Within r2SCAN meta-GGA, a Ga atom (bonded to 4 O; 3.26 Å from the defect) at interstitial H (charge -1; as a hydroxyl; nearest metals Zn at 2.4 Å, Zn at 2.5 Å, Zn at 2.7 Å, In at 3.2 Å and Ga at 3.3 Å) in low-density a-InGaZnO4 model with ρ = 5.53 g·cm⁻³ (remark: such values missed their lab check; a learned potential made the glass; it may ionize in a larger cell; metals trap two of the electrons, and in HSE06 such forms are almost never as stable as charge +1; includes a lasting rearrangement of the glass) is found to have a ⁷¹Ga NMR quadrupolar coupling parameter C_Q of -18.4 MHz and an asymmetry η_Q of the quadrupole coupling tensor of 0.61.